With r2SCAN meta-GGA, we obtain for 1T-ZrS2 (No. 164) (element: S) an E_f(V_S) at the surface of 3.55 eV. Calculations on AlGaS3 (No. 62) with HSE06 hybrid DFT yield a magnetic moment per atom of 0.00 Bohr magnetons per atom. With r2SCAN meta-GGA, we obtain for HfGeSe (P4/nmm) an elastic shear modulus of 78 GPa and a Young modulus of 191 GPa. With r²SCANh, we obtain for Pb2SbI (No. 166) a V/N of 36.4 Å³ per atom. With HSEsol, we obtain for Ga8Be15ZnCu8Te32 (No. 81) a theoretical electronic band gap of 1.60 eV. With r2SCAN meta-GGA, we obtain for La3PdCu3 (Imm2) a theoretical electronic band gap of 0.00 eV. With r²SCAN+rVV10, we obtain for TiGeSb (No. 129) a surface energy of the most stable facet and termination of 0.89 J/m² and a work function Φ for the most stable facet and termination of 4.51 eV. In the lab, SnSe (Pnma) shows a work function of 3.9 eV. Calculations on rock-salt SnSe(311) (No. 225) with r²SCAN+rVV10 yield an E_vac − EF of 4.03 eV. Calculations on MgHf5N6 (C2/m) with r2SCAN meta-GGA yield an equilibrium crystal shape (ECS) elongation of 1.01, a Wulff shape flatness of 1, a Wulff-averaged surface energy of 1.67 J/m² and a 5 nm particle formation energy of -1.661 eV atom⁻¹. With HSE06 hybrid DFT, we obtain for ordered Ga0.5Al0.5PS4 (No. 16) a theoretical electronic band gap of 3.71 eV. Calculations on stannite ZnCu2GeTe4 with r²SCAN+rVV10 yield an elastic shear modulus of 26 GPa and a Young modulus of 69 GPa. Calculations on Mg2Si (No. 225) with G₀W₀@r²SCAN yield a theoretical lowest direct energy gap at the G0W0 level including spin–orbit interaction of 2.67 eV and a theoretical ΔEg (direct minus fundamental, SOC-corrected G0W0) of 1.90 eV. Calculations on TlGe3SbTe5(0001) (No. 160) with r²SCAN+rVV10 (remark: may be polar) yield a surface energy per unit area of 0.39 J/m². Calculations on ReGa20Sc11O48 (No. 22) with r2SCAN meta-GGA yield a density of 5.56 g/cm3, an energy relative to competing phases of 87 meV per atom and a cohesive energy of 5.65 eV atom⁻¹. Calculations on Nb3Sc11O24 (No. 1) with r2SCAN meta-GGA yield an elastic shear modulus of 81 GPa and a Young modulus of 212 GPa. Calculations on ZnMgY (No. 189) with r2SCAN meta-GGA yield a density of 4.38 g/cm3, an energy relative to competing phases of -20 meV per atom, a cohesive energy of 2.76 eV atom⁻¹ and a density of states at the Fermi level of 0.70 per eV per atom. Calculations on ScSe2 (No. 12) with r2SCAN meta-GGA yield a density of 4.59 g/cm3, an energy relative to competing phases of 58 meV per atom and a cohesive energy of 4.61 eV atom⁻¹. Calculations on the neutral Se vacancy in Hf4CaSe8 (No. 166) (Se-rich) with r²SCAN+rVV10 yield an E_form of 4.11 eV. Calculations on Ta2CdBa3O9 (No. 164) with r2SCAN meta-GGA yield a V/N of 14.6 Å³ per atom. Calculations on Ir3PdCs12F28 (No. 71) with r2SCAN meta-GGA yield a bulk modulus B of 25 GPa. With RPBE, we obtain for ordered Ta2.5Nb2.5W (No. 12) an Ead of H using RPBE of -0.865 eV. With r2SCAN meta-GGA, we obtain for Ca3AlAs3 (Pnma) a density of 3.60 g/cm3, an energy relative to competing phases of -32 meV per atom and a cohesive energy of 3.91 eV atom⁻¹. Calculations on Cd5Ti (No. 65) with r2SCAN meta-GGA yield a formation energy from the elements of -0.01 eV atom⁻¹. With the study of doping limits (r²SCAN, against HSE06's band edges), we obtain for MgGa2SnN4 (Pc) an EF − EV at the p-type doping limit of 1.32 eV and an upper limit of the Fermi level under n-type doping, measured down from the CBM of 0.31 eV.